First-principles data

Compound; Case; Method; Remark; Shortest axis of the pseudocubic unit cell [Å]; Middle pseudocubic lattice parameter [Å]; Length of the longest pseudocubic cell edge [Å]
carbon-doped HfO2, antipolar orthorhombic phase (Pbca), dopant concentration 3.12% of cation sites; stress-free, Hf31CO64 SQS supercell, one configuration; r2SCAN; not checked against measurements; 5.016; 5.067; 5.228
Ti-substituted ZrO2 (monoclinic, P21/c) with a Ti cation fraction of 25%; stress-free, Zr24Ti8O64 SQS supercell, one configuration; r2SCAN+rVV10; not checked against measurements; 5.053; 5.138; 5.265
silicon-doped HfO2, antipolar orthorhombic phase (Pbca), dopant concentration 6.25% of cation sites; in-plane lattice fixed to the polar phase's (001) plane at 0% biaxial strain, most stable orientation of this phase, one Hf30Si2O64 special quasirandom structure; PBEsol; not checked against measurements; 4.988; 5.006; 5.265
titanium-doped HfO2 in the polar Pca2_1 phase, Ti on 6.25% of cation sites; in-plane lattice fixed to the polar phase's (111) plane at +2% biaxial strain, most stable orientation of this phase, one Hf30Ti2O64 special quasirandom structure; PBEsol; not checked against measurements; 5.036; 5.055; 5.280